Calculated properties

## TaN [P-62m], ε-phase structure, in shear on (01-10) along [0001], other stresses relaxed
r2SCAN results
remark: past the first instability in r2SCAN
shortest Ta–N bond length at peak stress among bonds present in the unstrained crystal: 2.01 Å
length of the longest original Ta–N bond at the stress maximum: 2.53 Å